Calculated properties

A Te$_{Se}$ center in 1T-vanadium(IV) selenide (sublattice concentration 1/18) was studied in rVV10, where its a-axis length equals 3.438 Å, its c-axis lattice parameter equals 6.141 Å, its average distance from the dopant site to its 3 nearest neighbors equals 2.788 Å and its ΔV$_{atom}$/V$_{atom}$ equals 0.648 %.
A H$_{i}$ (q = 0) center in InTaOBr$_4$ (P1) (28-atom host supercell, chemical potentials taken from the elemental phases) was studied in r2SCAN+rVV10+SOC, where its E$_{form}$ equals 0.9 eV.